First-principles data

tetragonal Ta₂VPd₉ (P4/mmm, no. 123) by r²SCAN (remark: not the ground state) → lattice constant a 3.935 Å, lattice constant c 11.76 Å
andalusite (Al₂SiO₅), point defect Ag_Al (6-fold site), substitution level 1/8 by HSE06 → lattice constant a 7.941 Å, lattice constant b 8.025 Å, lattice constant c 5.616 Å, mean distance from the doped site to its 6 nearest neighbours 2.151 Å, change in volume per atom 4.642 %
monoclinic Sr₂AgAuO₄ (C2/m, no. 12) by r²SCAN → lattice constant a 7.261 Å, lattice constant b 9.529 Å, lattice constant c 3.613 Å
orthorhombic Sc₅Co₂As (Fmmm, no. 69) by r²SCAN → lattice constant a 9.449 Å, lattice constant b 9.452 Å, lattice constant c 13.27 Å
tetragonal Nb₅Se₄ (I4/m, no. 87), point defect Ta_Nb (12-fold site), substitution level 1/15 by r²SCAN → lattice constant a 9.945 Å, lattice constant c 3.449 Å, mean distance from the doped site to its 12 nearest neighbours 2.873 Å, change in volume per atom 0.000 %
La₃Fe₅O₁₂ garnet, point defect Ca_La, substitution level 1/12 by r²SCAN → lattice constant a 12.76 Å, mean distance from the doped site to its 8 nearest neighbours 2.509 Å, change in volume per atom -0.720 %
trigonal TaCrN (P31m, no. 157), point defect S_N (site 2 of 2), substitution level 1/9 by r²SCAN → lattice constant a 5.152 Å, lattice constant c 4.578 Å, mean distance from the doped site to its 6 nearest neighbours 2.365 Å, change in volume per atom 2.095 %
Ti2NbIn (Fm-3m), Pb substituting for In, 1 in 8 by r²SCAN → lattice constant a 6.601 Å, mean distance from the doped site to its 8 nearest neighbours 2.882 Å, change in volume per atom 0.280 %
tetragonal IrRh₂Pt (P4/mmm, no. 123) by r²SCAN → lattice constant a 2.713 Å, lattice constant c 7.729 Å
monoclinic Ga₃AlP₂As₂ (Pm, no. 6) by r²SCAN → lattice constant a 5.553 Å, lattice constant b 3.935 Å, lattice constant c 7.874 Å, β of the conventional cell 90.02 °
trigonal Ba₂Au₆Ge₃ (P31m, no. 157) by r²SCAN → lattice constant a 7.965 Å, lattice constant c 4.656 Å
monoclinic Sb₄Se₃Te₃ (Cm, no. 8) by rev-vdW-DF2 → lattice constant a 7.262 Å, lattice constant b 4.188 Å, lattice constant c 19.70 Å, density 6.183 g/cm³, mean distance to the nearest neighbour 2.939 Å, mean distance from Se to its 3 nearest neighbours 2.849 Å
LaRhP (I41md), C substituting for P, 1 in 10 by r²SCAN → lattice constant a 4.167 Å, lattice constant c 14.05 Å, mean distance from the doped site to its 3 nearest neighbours 1.947 Å, change in volume per atom -1.093 %
rutile IrO₂, point defect Cr_Ir, substitution level 1/8 by r²SCAN → lattice constant a 4.503 Å, lattice constant c 3.151 Å, mean distance from the doped site to its 6 nearest neighbours 1.957 Å, change in volume per atom -1.062 %
orthorhombic MgP₂ (Pna2₁, no. 33) by r²SCAN → lattice constant a 9.845 Å, lattice constant b 5.373 Å, lattice constant c 5.243 Å
NbVMo3 (C2/c), W substituting for Mo (next to 7 Mo, 6 Nb and 1 V), 1 in 18 by r²SCAN → lattice constant a 4.450 Å, lattice constant b 15.70 Å, lattice constant c 4.448 Å, mean distance from the doped site to its 14 nearest neighbours 2.925 Å, change in volume per atom 0.065 %